MoIr5 (C2/m) by PET-MAD-S 1.6 (machine-learned potential) → shear modulus (Hill average) 192.9 GPa, Young's modulus (Hill average) 468.2 GPa, Poisson's ratio (Hill average) 0.214, longitudinal speed of sound in a polycrystal 5.116 km/s, transverse speed of sound in a polycrystal 3.087 km/s, elastic Debye temperature 417.1 K